DFT results

At the r2SCAN+rVV10 level, a neutral Ca atom on Ga's site in clean GaN (112̄0) (1.14 nm² supercell) (remark: this method missed its lab check; includes a rearrangement of the surface) shows a segregation energy from the fifth atomic layer to the top atomic layer (negative if favourable) of -2.63 eV.